Simulation summary

MgCdS2 [I-42d] | PET-MAD-S 1.6 (machine-learned potential) | formation energy per atom: -1.25 eV atom⁻¹